| Formula | Space group | Functional | Energy separation between the two highest valence bands [eV] |
|---|---|---|---|
| CaCu2S2 | Pnma | DFT (r2SCAN) | 0.04 |
| RbNaTlSb | R3m, no. 160 | r²SCAN+rVV10 | 0.52 |
| KAc2PaSe6 | R3 | r²SCAN+rVV10 | 0.05 |
| lanthanum tantalate | I4$_1$/a, no. 88 | DFT (r2SCAN) | 0.00 |
| Rb$_2$S$_2$O$_3$·H$_2$O | C2/m, no. 12 | DFT (r2SCAN) | 0.38 |
| MgGaBi | F$\bar{4}$3m, no. 216 | r²SCAN+rVV10 | 0.57 |
| C$_{23}$H$_{40}$N$_2$O$_5$ | P1, no. 1 | r²SCAN+rVV10 | 0.28 |
| C$_8$H$_{17}$N$_5$O$_2$ | P$\bar{1}$, no. 2 | r²SCAN+rVV10 | 0.06 |
| K2CdZn2Te4 | C2/m | r²SCAN+rVV10 | 0.42 |
| SmHP$_4$O$_{12}$ | P$\bar{1}$, no. 2 | DFT (r2SCAN) | 0.00 |
| LiGeSbF$_6$ | P3, no. 143 | r²SCAN+rVV10 | 0.99 |
| BaGa$_2$B$_2$O$_7$ | Cmcm, no. 63 | DFT (r2SCAN) | 0.01 |
| Nb$_2$FeRuSb$_2$ | Pm, no. 6 | DFT (r2SCAN) | 0.02 |
| zinc selenate | I$\bar{4}$, no. 82 | DFT (r2SCAN) | 0.09 |
| Ca4O3F2 | C2/m | DFT (r2SCAN) | 0.01 |
| C$_{12}$H$_{15}$ClN$_2$OS | P$\bar{1}$, no. 2 | r²SCAN+rVV10 | 0.01 |
| C$_{17}$H$_{15}$IO$_2$S | P$\bar{1}$, no. 2 | r²SCAN+rVV10 | 0.01 |
| Rb$_3$Tl$_3$HgF$_8$ | R$\bar{3}$m, no. 166 | DFT (r2SCAN) | 0.00 |
| gamma-selenium dioxide | - | r²SCAN+rVV10 | 0.00 |
| (HBr)$_2$(Se$_2$Br$_2$) | P1, no. 1 | r²SCAN+rVV10 | 0.19 |
| NaSbO3 | Fd-3m | DFT (r2SCAN) | 0.00 |
| Ra3AsBr3 | Pm-3m | r²SCAN+rVV10 | 0.00 |
| C$_8$H$_{18}$Br$_4$Si$_2$ | P$\bar{1}$, no. 2 | r²SCAN+rVV10 | 0.74 |
| C$_{16}$H$_{12}$Cl$_2$HgN$_4$O$_2$ | P$\bar{1}$, no. 2 | r²SCAN+rVV10 | 0.04 |
| Na$_2$HfTeO$_6$ | R$\bar{3}$, no. 148 | DFT (r2SCAN) | 0.00 |
| Cs$_2$PdPt$_2$S$_4$ | Fmmm, no. 69 | r²SCAN+rVV10 | 0.55 |
| C16H24N6O10 | P-1 | r²SCAN+rVV10 | 0.45 |
| TaPCl$_{10}$ | P$\bar{1}$, no. 2 | r²SCAN+rVV10 | 0.00 |
| C10H11NO4S | P-1 | r²SCAN+rVV10 | 0.14 |
| SrYCuS3 | P21/m | DFT (r2SCAN) | 0.17 |
| calcium tartrate | C222$_1$, no. 20 | DFT (r2SCAN) | 0.00 |
| C$_{18}$H$_{16}$Ge | C2/c, no. 15 | r²SCAN+rVV10 | 0.00 |